Q: What does r²SCAN give for TiVWMo3 [P21/m]?
A: The maximum ρλ over the transport axes is 12.7 ×10⁻¹⁶ Ω m².

Task: estimate the r²SCAN result for CaPtP [P-6m2].
Answer: maximum ρλ over the transport axes 39.6 ×10⁻¹⁶ Ω m²

Q: What does r²SCAN give for Ca2Zn5Al3 [Ibam]?
A: The maximum ρλ over the transport axes is 13.9 ×10⁻¹⁶ Ω m².

Task: estimate the r²SCAN result for In8Ga5Sn [I-4].
Answer: maximum ρλ over the transport axes 13.7 ×10⁻¹⁶ Ω m²

Q: What does r²SCAN give for LaFe4B4 [P42/n]?
A: The maximum ρλ over the transport axes is 51.0 ×10⁻¹⁶ Ω m².

Q: What does r²SCAN+rVV10 give for Sr2PdSb2 [C2/m]?
A: The maximum ρλ over the transport axes is 109 ×10⁻¹⁶ Ω m².

Task: estimate the r²SCAN result for Ni12IrZn3 [P4/mmm].
Answer: maximum ρλ over the transport axes 18.8 ×10⁻¹⁶ Ω m² and current spin polarization 26 %

Q: What does r²SCAN give for Y2ScIr2 [C2/m]?
A: The maximum ρλ over the transport axes is 51.8 ×10⁻¹⁶ Ω m².

Q: What does r²SCAN give for W2Ni3Si [P63/mmc]?
A: The maximum ρλ over the transport axes is 15.7 ×10⁻¹⁶ Ω m² and the current spin polarization is -3 %.

Q: What does r²SCAN give for SrYZn4 [P6/mmm]?
A: The maximum ρλ over the transport axes is 28.2 ×10⁻¹⁶ Ω m².

Task: estimate the r²SCAN result for Sc4ZnIn3 [P4/mmm].
Answer: maximum ρλ over the transport axes 70.7 ×10⁻¹⁶ Ω m²

Q: What does r²SCAN give for Cu2Au2Si [Fmm2]?
A: The maximum ρλ over the transport axes is 34.9 ×10⁻¹⁶ Ω m².

Task: estimate the r²SCAN result for PdAu2Ga4 [C2/m].
Answer: maximum ρλ over the transport axes 19.9 ×10⁻¹⁶ Ω m²

Q: What does r²SCAN give for CuMnTeS [R3m]?
A: The maximum ρλ over the transport axes is 54.4 ×10⁻¹⁶ Ω m².

Q: What does r²SCAN give for Pd3Cu13 [Amm2]?
A: The maximum ρλ over the transport axes is 10.7 ×10⁻¹⁶ Ω m².

Task: estimate the r²SCAN result for YMg6Zr [P-6m2].
Answer: maximum ρλ over the transport axes 25.0 ×10⁻¹⁶ Ω m²

Q: What does r²SCAN give for Nb4Ga2CN [P-3m1]?
A: The maximum ρλ over the transport axes is 81.6 ×10⁻¹⁶ Ω m².

Task: estimate the r²SCAN result for Y2RhPd [P4/mmm].
Answer: maximum ρλ over the transport axes 11.3 ×10⁻¹⁶ Ω m²

Q: What does r²SCAN+rVV10 give for Ra5GeBr5 [C2/m]?
A: The maximum ρλ over the transport axes is 79.5 ×10⁻¹⁶ Ω m².

Task: estimate the r²SCAN+rVV10 result for La5GeS5 [C2/m].
Answer: maximum ρλ over the transport axes 57.3 ×10⁻¹⁶ Ω m²

Q: What does r²SCAN give for FeRh2Pt8 [C2/m]?
A: The maximum ρλ over the transport axes is 12.7 ×10⁻¹⁶ Ω m² and the current spin polarization is 11 %.

Q: What does r²SCAN give for LaZn3Ga3 [P21/m]?
A: The maximum ρλ over the transport axes is 30.9 ×10⁻¹⁶ Ω m².

Task: estimate the r²SCAN result for YMg14Mn [Amm2].
Answer: maximum ρλ over the transport axes 29.1 ×10⁻¹⁶ Ω m² and current spin polarization -6 %

Q: What does r²SCAN give for Ta2CAs [P63/mmc]?
A: The maximum ρλ over the transport axes is 13.8 ×10⁻¹⁶ Ω m².